Simulation summary

We ran r²SCAN+D3(BJ) on a 2D slab of CaMg2Cl6 [C2/m, no. 12] (1-layer slab) and found that its calculated E_g^dir is 6.200 eV.

When the (001) surface of BiS2 [C2/m] (22.0 Å film) is calculated with DFT (r2SCAN), the electron affinity χ is 3.82 eV.

We ran MACE-MPA-0 (machine-learned potential) on Ni3Co3Pt2 [C2/m, no. 12] and found that its shear modulus (VRH average) is 109.3 GPa, its Young's modulus (Voigt–Reuss–Hill average) is 281.4 GPa, its Γ-point frequency of the computational cell's topmost phonon branch is 259.6 cm⁻¹, its E_mix (ref. PtNi3 and PtCo3, both Cmmm) is 3.155 meV per atom, its isotropic Poisson ratio (VRH) is 0.287 and its longitudinal sound velocity v_l (polycrystalline) is 5.422 km s⁻¹.

We ran DFT (r2SCAN) on substitutional Si on the As site (Si_As) in B3BiAsSb [P3m1, no. 156] (substituted fraction x = 1/4) and found that its calculated largest energy gap near the Fermi level is 0.665 eV and its calculated electronic gap between occupied and empty levels is 0.000 eV.

When HfTaTi2Ge4Si4 [C222] is calculated with DFT (PBE), the electronic density of states near the Fermi level (within about 0.4 eV) is 0.281 states/eV per atom, the shear modulus (VRH average) is 101.2 GPa, the Young's modulus (Voigt–Reuss–Hill average) is 241.7 GPa and the Γ-point frequency of the computational cell's topmost phonon branch is 358.2 cm⁻¹.

We ran PBE+D3(BJ) on a 2D slab of ZnSnSe2 [R3m, no. 160] (3-layer stack) (remark: doubtful) and found that its E_vac − E_VBM is 4.01 eV.

We ran PET-OMat-S (machine-learned potential) on a (100)-oriented surface of Ni2Fe [I4/mmm, no. 139] (slab thickness = 3.8 Å) and found that its γ_surf is 2.45 J/m².

We ran DFT (PBE) on CrCsAsPTe7 [P1, no. 1] (remark: doubtful: the run may have ended in a false, metastable or unconverged electronic or spin state) and found that its net magnetization is 0.09 Bohr magnetons per atom.

When a 2D slab of NbSTe [R3m, no. 160] (1-layer slab) is calculated with vdW-DF-C09 (remark: doubtful), the E_vac − E_F is 5.28 eV.

We ran DFT (LDA) on a (100)-oriented surface of CoRuSi2 [P21, no. 4] (slab thickness = 9.2 Å) and found that its calculated E_gap is 0.00 eV.

When Ga substituting for Ge in GeSi3 [C2/m] (1 in 8) is calculated with DFT (PBE) (remark: doubtful: it includes the strain energy of another functional's geometry), the substitutional energy is 0.54 eV.

When a (111)-oriented surface of cubic strontium fluoride [Fm-3m, no. 225] (slab thickness = 13.5 Å) is calculated with HSE06@PBE, the E_vac − E_VBM is 9.48 eV. Experimentally, SrF2 (Fm-3m) has an ionisation energy of 10.96 eV (printed as work function, counted from valence band top).

We ran DFT (PBEsol) on a (001)-oriented surface of Ru2ThB2 [Fddd, no. 70] (slab thickness = 10.0 Å) and found that its E_vac − E_F is 3.36 eV.

When substitutional P on the O site (P_O) (next to 3 Cd and 3 Mg) in CdMg2O3 [P-3m1, no. 164] (substituted fraction x = 1/12) is calculated with hybrid DFT (HSE06) (remark: doubtful), the calculated largest energy gap near the Fermi level is 0.842 eV, the total spin magnetic moment of the cell is 1 μB and the maximum local spin moment is 0.335 μB.

When the (11-20) surface of GaAlNP [P3m1] (5.2 Å film) is calculated with DFT (PBEsol), the ⟨d_NN⟩ is 1.984 Å, the slab thickness between the outermost nuclei is 4.334 Å and the shortest interatomic distance d_min is 1.824 Å.

We ran DFT (PBEsol) on a neutral O vacancy (site 3 of 4) in Bi2Al4O9 [Pbam] (30-atom cell, from the pure elements) (remark: doubtful: it includes the strain energy of another functional's geometry) and found that its ΔE_f is 4.88 eV.

We ran DFT (PBEsol) on the (001) surface of In [I4/mmm] (4.5 Å film) and found that its E_vac − E_F is 4.07 eV. In the lab, In (tetragonal, In type, I4/mmm) shows a work function of 4.08 eV.

When a (100)-oriented surface of CoMgO2 [Pmn21, no. 31] (slab thickness = 9.8 Å) is calculated with PET-OMat-S (machine-learned potential) (remark: not the ground state), the γ_surf is 1.12 J/m².

When the (001) surface of NiCu [P4/nmm] (21.1 Å film) is calculated with WC, the total density of states (TDOS) at E_F is 1.392 states/eV per atom, the maximum local spin moment is 0.000 μB and the spin polarization near E_F is -67.36 %.

When a 2D slab of boron oxide (B2O3) [R-3c, no. 167] (1-layer slab) is calculated with SCAN, the calculated E_gap is 6.18 eV. In experiments on bulk B2O3 (amorphous), the optical gap is 7.2 eV.

When Ga3InP2As2 [Fmm2, no. 42] is calculated with GFN1-xTB (tight binding), the aggregate shear-wave velocity V_S is 2.588 km s⁻¹ and the Debye temperature from elastic wave velocities is 299.9 K.

We ran HSE06@PBE on the (11-20) surface of Zn2SeTe [P3m1] (8.4 Å film) and found that its calculated E_gap is 2.73 eV. Experimentally, bulk ZnSe0.5Te0.5 (alloy, F-43m) has a band gap of 2.12 eV.

We ran PBE0@PBE on a (111)-oriented surface of magnesium phosphide (Mg3P2) [Pn-3m, no. 224] (slab thickness = 7.0 Å) and found that its calculated E_gap is 2.79 eV. Measurements on bulk Mg3P2 (Ia-3) find a band gap of 1.6 eV (approximate value).

When a neutral missing B atom (v_B) in calcite-type iron borate [R-3c, no. 167] (cell size N_atoms = 40) is calculated with DFT (PBEsol), the calculated electronic gap between occupied and empty levels is 0.184 eV and the calculated largest energy gap near the Fermi level is 0.219 eV.